Calculated properties

LiNbO3-type manganese titanate, (0001) biaxial strain, ε_∥ = -2.25%, ε_⊥ = 0 by MACE-MPA-0 (machine-learned potential) → E_strain 15.31 meV/atom, half-trace of the in-plane stress tensor (compression negative) -9.949 GPa
ordered NiAs0.5Sb0.5 in P-6m2, #187, under 8 GPa pressure by GGA-PBE (remark: without LO-TO splitting) → ω_max(Γ) 303 1/cm
SiSn in P63/mmc by LDA → ΔH_f 0.32 eV per atom
SnO (tin monoxide) in Pmn2_1, #31 by GGA-PBEsol → calculated E_g^dir 1.816 eV; vs experiment: SnO (P4/nmm): smallest direct gap = 2.5 eV